Q: What does HSE06 give for monoclinic Ge$_2$BiSbTe$_5$ in Cm, No. 8 (remark: doubtful: it includes the strain energy of another functional's geometry)?
A: The mixing energy relative to Ge$_2$Sb$_2$Te$_5$ and Ge$_2$Bi$_2$Te$_5$ in the Cm structure is 0.531 meV/atom.